{"formula": "amorphous 5:1:3 indium-gallium-zinc oxide", "case": "Zn atom (bonded to 4 O; 2.47 Å from the defect) at an O vacancy holding two H (charge +2; as one H on metal and a hydroxyl; the missing O was bonded to 3 In and 1 Ga; nearest metals Ga at 1.8 Å, In at 2.3 Å, In at 2.3 Å, In at 2.3 Å and In at 3.5 Å)", "xc": "LAK on r2SCAN geometries", "remark": "such values missed their lab check; a learned potential made the glass", "⁶⁷Zn NMR quadrupolar coupling parameter C_Q [MHz]": 16.5}
{"formula": "InGaZnO4 with an amorphous structure", "case": "Zn atom (bonded to 4 O and 1 H; to 4 O without the defect; 1.79 Å from the defect) at interstitial H (charge -1; as H on metal; nearest metals Zn at 1.7 Å, Zn at 1.8 Å, In at 2.2 Å, Zn at 2.5 Å and In at 3.2 Å)", "xc": "HSE06 on r2SCAN geometries", "remark": "such values missed their lab check; a learned potential made the glass; usually not the lowest form at this charge", "⁶⁷Zn NMR quadrupolar coupling parameter C_Q [MHz]": 12.4}
{"formula": "amorphous 2:2:1 indium-gallium-zinc oxide", "case": "Zn atom (bonded to 4 O; 3.35 Å from the defect) at interstitial H (charge +1; as a hydroxyl; nearest metals Ga at 2.2 Å, Ga at 2.5 Å, Ga at 2.7 Å, In at 2.8 Å and Ga at 3.3 Å)", "xc": "LAK on r2SCAN geometries", "remark": "such values missed their lab check; a learned potential made the glass", "⁶⁷Zn NMR quadrupolar coupling parameter C_Q [MHz]": -24.9}
{"formula": "amorphous In-Ga-Zn oxide (In:Ga:Zn = 2:1:1)", "case": "Zn atom (bonded to 5 O; 2.65 Å from the defect) at an O vacancy (charge +2; the missing O was bonded to 2 In and 1 Ga; nearest metals In at 2.2 Å, Ga at 2.7 Å, Zn at 2.7 Å, In at 2.7 Å and Zn at 3.0 Å)", "xc": "r2SCAN meta-GGA", "remark": "such values missed their lab check; a learned potential made the glass", "⁶⁷Zn NMR quadrupolar coupling parameter C_Q [MHz]": 7.1, "electric field gradient asymmetry parameter": 0.32}
{"formula": "amorphous In-Ga-Zn oxide (In:Ga:Zn = 1:1:2)", "case": "Zn atom (neighbours O at 1.88, 1.88 and 2.09 Å; H at 1.72 Å; nearest metal In at 2.90 Å; 1.72 Å from the defect) at an O vacancy holding two H (charge +2; as one H on metal and a hydroxyl; the missing O was bonded to 3 In and 1 Zn; nearest metals Zn at 1.9 Å, In at 2.0 Å, In at 2.3 Å, In at 2.9 Å and Zn at 3.7 Å)", "xc": "r2SCAN meta-GGA", "remark": "such values missed their lab check; a learned potential made the glass", "⁶⁷Zn NMR quadrupolar coupling parameter C_Q [MHz]": -24.5, "electric field gradient asymmetry parameter": 0.32}
{"formula": "amorphous In-Ga-Zn oxide (In:Ga:Zn = 4:1:1)", "case": "Zn atom (neighbours O at 1.86, 1.86 and 2.01 Å; nearest metal In at 3.02 Å; 2.51 Å from the defect) at an O vacancy (charge +2; the missing O was bonded to 3 In and 1 Zn; nearest metals In at 2.4 Å, In at 2.4 Å, In at 2.5 Å, Zn at 2.5 Å and Zn at 3.2 Å)", "xc": "r2SCAN meta-GGA", "remark": "such values missed their lab check; a learned potential made the glass", "⁶⁷Zn NMR quadrupolar coupling parameter C_Q [MHz]": 48.5, "electric field gradient asymmetry parameter": 0.71}
{"formula": "amorphous 4:2:3 indium-gallium-zinc oxide", "case": "Zn atom (bonded to 5 O; 2.31 Å from the defect) at interstitial H (charge -1; as a hydroxyl; nearest metals Zn at 2.3 Å, Zn at 2.3 Å, Zn at 2.5 Å, In at 2.7 Å and In at 3.1 Å)", "xc": "HSE06 on r2SCAN geometries", "remark": "such values missed their lab check; a learned potential made the glass; it may ionize in a larger cell; metals trap two of the electrons, and in HSE06 such forms are almost never as stable as charge +1", "⁶⁷Zn NMR quadrupolar coupling parameter C_Q [MHz]": 10.8}
{"formula": "amorphous 5:1:6 indium-gallium-zinc oxide", "case": "Zn atom (bonded to 4 O; 3.95 Å from the defect) at interstitial H (charge +1; as a hydroxyl; nearest metals Zn at 2.5 Å, In at 2.6 Å, In at 2.7 Å, In at 3.1 Å and Ga at 3.2 Å)", "xc": "LAK on r2SCAN geometries", "remark": "such values missed their lab check; a learned potential made the glass; the sign means little, as η is near 1", "⁶⁷Zn NMR quadrupolar coupling parameter C_Q [MHz]": 20.4}
{"formula": "gallium zinc oxide (amorphous, 1 Ga per 5 Zn)", "case": "Zn atom (neighbours O at 1.90, 1.92 and 1.94 Å; nearest metal Zn at 2.91 Å; 2.26 Å from the defect) at an O vacancy (charge +2; the missing O was bonded to 1 Ga and 3 Zn; nearest metals Zn at 2.3 Å, Zn at 2.4 Å, Ga at 2.7 Å, Zn at 2.7 Å and Zn at 3.2 Å)", "xc": "LAK on r2SCAN geometries", "remark": "such values missed their lab check; a learned potential made the glass", "⁶⁷Zn NMR quadrupolar coupling parameter C_Q [MHz]": 51.2, "electric field gradient asymmetry parameter": 0.34}
{"formula": "amorphous 1:3:6 indium-gallium-zinc oxide", "case": "Zn atom (bonded to 4 O at 1.89 to 2.03 Å) (the lower in coupling of 2 such), defect-free, quenched sample 3", "xc": "LAK on r2SCAN geometries", "remark": "such values missed their lab check; a learned potential made the glass", "⁶⁷Zn NMR quadrupolar coupling parameter C_Q [MHz]": -22.3}
{"formula": "indium zinc oxide (amorphous, 1 In per 3 Zn)", "case": "Zn atom (bonded to 4 O; 3.83 Å from the defect) at an O vacancy holding one H (charge -1; as H on metal; the missing O was bonded to 1 In and 3 Zn; nearest metals Zn at 1.5 Å, Zn at 1.8 Å, In at 2.0 Å, Zn at 2.5 Å and Zn at 3.1 Å)", "xc": "HSE06 on r2SCAN geometries", "remark": "such values missed their lab check; a learned potential made the glass; it may ionize in a larger cell; metals trap two of the electrons, and in HSE06 such forms are almost never as stable as charge +1", "⁶⁷Zn NMR quadrupolar coupling parameter C_Q [MHz]": 15.4}
{"formula": "indium zinc oxide (amorphous, 1 In per 5 Zn)", "case": "Zn atom (bonded to 4 O; 3.17 Å from the defect) at interstitial H (charge -1; as H on metal; nearest metals Zn at 1.6 Å, In at 2.1 Å, Zn at 2.6 Å, Zn at 3.2 Å and Zn at 3.2 Å)", "xc": "r2SCAN meta-GGA", "remark": "such values missed their lab check; a learned potential made the glass; usually not the lowest form at this charge", "⁶⁷Zn NMR quadrupolar coupling parameter C_Q [MHz]": -22.9, "electric field gradient asymmetry parameter": 0.47}
{"formula": "amorphous 1:1:4 indium-gallium-zinc oxide", "case": "Zn atom (bonded to 4 O at 1.94 to 2.07 Å), defect-free, quenched sample 2", "xc": "LAK on r2SCAN geometries", "remark": "such values missed their lab check; a learned potential made the glass", "⁶⁷Zn NMR quadrupolar coupling parameter C_Q [MHz]": -18.4}
{"formula": "amorphous In-Ga-Zn oxide (In:Ga:Zn = 3:1:2)", "case": "Zn atom (neighbours O at 1.87, 1.97 and 1.99 Å; H at 1.91 Å; nearest metal In at 3.02 Å; 1.91 Å from the defect) at an O vacancy holding one H (charge +1; as H on metal; the missing O was bonded to 3 In and 1 Zn; nearest metals Zn at 2.0 Å, In at 2.2 Å, In at 2.5 Å, In at 2.5 Å and In at 3.6 Å)", "xc": "r2SCAN meta-GGA", "remark": "such values missed their lab check; a learned potential made the glass; the sign means little, as η is near 1", "⁶⁷Zn NMR quadrupolar coupling parameter C_Q [MHz]": 34.3, "electric field gradient asymmetry parameter": 0.94}
{"formula": "amorphous In-Zn oxide (In:Zn = 1:2)", "case": "Zn atom (bonded to 4 O; 3.26 Å from the defect) at an O vacancy holding one H (charge +1; as H on metal; the missing O was bonded to 2 In and 2 Zn; nearest metals Zn at 2.0 Å, Zn at 2.1 Å, In at 2.1 Å, In at 2.4 Å and Zn at 3.4 Å)", "xc": "LAK on r2SCAN geometries", "remark": "such values missed their lab check; a learned potential made the glass", "⁶⁷Zn NMR quadrupolar coupling parameter C_Q [MHz]": 23.0}
{"formula": "indium zinc oxide (amorphous, 2 In per 1 Zn)", "case": "Zn atom (bonded to 5 O at 1.94 to 2.14 Å), defect-free, quenched sample 1", "xc": "r2SCAN meta-GGA", "remark": "such values missed their lab check; a learned potential made the glass; the sign means little, as η is near 1", "⁶⁷Zn NMR quadrupolar coupling parameter C_Q [MHz]": -10.7, "electric field gradient asymmetry parameter": 0.96}
{"formula": "amorphous 2:1:3 indium-gallium-zinc oxide", "case": "Zn atom (bonded to 5 O; to 4 O without the defect; 3.00 Å from the defect) at interstitial H (charge -1; as a hydroxyl; nearest metals Zn at 2.3 Å, Zn at 2.4 Å, Zn at 2.5 Å, In at 2.5 Å and Zn at 2.7 Å)", "xc": "HSE06 on r2SCAN geometries", "remark": "such values missed their lab check; a learned potential made the glass; it may ionize in a larger cell; metals trap two of the electrons, and in HSE06 such forms are almost never as stable as charge +1; includes a lasting rearrangement of the glass; the sign means little, as η is near 1", "⁶⁷Zn NMR quadrupolar coupling parameter C_Q [MHz]": 14.4}
{"formula": "gallium zinc oxide (amorphous, 1 Ga per 2 Zn)", "case": "Zn atom (bonded to 4 O at 1.89 to 2.05 Å) (the lower in coupling of 2 such), defect-free, quenched sample 1", "xc": "r2SCAN with semicore states", "remark": "such values missed their lab check; a learned potential made the glass", "⁶⁷Zn NMR quadrupolar coupling parameter C_Q [MHz]": 26.2}
{"formula": "gallium zinc oxide (amorphous, 1 Ga per 1 Zn)", "case": "Zn atom (bonded to 4 O; 3.17 Å from the defect) at an O vacancy holding one H (charge -1; as H on metal; the missing O was bonded to 3 Ga; nearest metals Ga at 1.8 Å, Ga at 1.9 Å, Ga at 2.3 Å, Zn at 3.1 Å and Zn at 3.2 Å)", "xc": "LAK on r2SCAN geometries", "remark": "such values missed their lab check; a learned potential made the glass; metals trap two of the electrons, and in HSE06 such forms are almost never as stable as charge +1", "⁶⁷Zn NMR quadrupolar coupling parameter C_Q [MHz]": -22.0}
{"formula": "amorphous 1:2:1 indium-gallium-zinc oxide", "case": "Zn atom (bonded to 4 O at 1.91 to 2.14 Å), defect-free, quenched sample 4", "xc": "HSE06 on r2SCAN geometries", "remark": "such values missed their lab check; a learned potential made the glass; the sign means little, as η is near 1", "⁶⁷Zn NMR quadrupolar coupling parameter C_Q [MHz]": -24.3}
{"formula": "indium zinc oxide (amorphous, 1 In per 1 Zn)", "case": "Zn atom (bonded to 4 O; 3.51 Å from the defect) at interstitial H (charge -1; as a hydroxyl; nearest metals In at 2.6 Å, Zn at 2.6 Å, In at 2.6 Å, Zn at 2.7 Å and In at 2.9 Å)", "xc": "LAK on r2SCAN geometries", "remark": "such values missed their lab check; a learned potential made the glass; it may ionize in a larger cell; metals trap two of the electrons, and in HSE06 such forms are almost never as stable as charge +1", "⁶⁷Zn NMR quadrupolar coupling parameter C_Q [MHz]": 11.4}